Calculated properties

compound & space group & functional & result \\
\hline
monoclinic CeMn2I8 & C2/m, monoclinic & r²SCAN+U+rVV10 shifted to the HSE06 gap & computed onset above band gap 0.21 eV; onset of direct absorption at 10 per μm 2.04 eV; direct absorption at 589 nm 12 per μm; efficiency of an ideal solar cell 0.5 μm thick by direct absorption 24.2 % \\
NaTlInCl$_3$ & P2$_1$/m & r²SCAN+rVV10 shifted to the HSE06 gap & computed onset above band gap 0.00 eV; onset of direct absorption at 10 per μm 1.41 eV; efficiency of an ideal solar cell 0.5 μm thick by direct absorption 32.9 % \\